First-principles data

* PbSi2CGe2 in Cm: r²SCAN+SOC density of states within about 0.4 eV of the Fermi level 0.051 states/eV per atom
* monoclinic ZnWO4, +2% uniaxial deformation along [010], cell otherwise fixed: HSE06+BSE binding energy of the lowest direct exciton 0.421 eV, energy of the lowest bright exciton 4.123 eV, refractive index at 589 nm with excitons 2.317; vs observed: unstrained ZnWO4 (P2/c): refractive index 2.2
* MgYAlPb2 in P3m1: WC lowest optical phonon at the zone centre (negative if imaginary) 58.80 cm⁻¹
* MgZrIrAl in F-43m: LDA formation energy -0.68 eV/atom
* Ir6Zn3Zr2Al in Immm: PET-OMat-S (machine-learned potential) bulk modulus 201 GPa
* InGa3P3Sb in P3m1, +1.6% biaxial strain in the (11-20) plane: HSEsol+SOC energy relative to the unstrained cell 6.070 meV/atom, mean in-plane stress, positive in tension 2.591 GPa
* YSbO4 in I41/a: r²SCAN lowest optical phonon at the zone centre (negative if imaginary) 96.03 cm⁻¹
* NiPtTe10 in C2/m: r²SCAN density of states within about 0.4 eV of the Fermi level 0.381 states/eV per atom, highest zone-centre vibration of the computed cell 211.7 cm⁻¹, energy of mixing from PtTe5 and NiTe5 in the P2/m structure 1.832 meV/atom